{"compound": "silver at the Σ9 (221)[1-10] symmetric tilt grain boundary in fcc rhodium", "system": "one solute atom per 0.87 nm²", "method": "RPBE", "remark": "the same calculation in r2SCAN missed its lab check", "impurity segregation energy from substitutional solution in bulk rhodium, energetically most favourable site (negative if bound) [eV]": -0.32}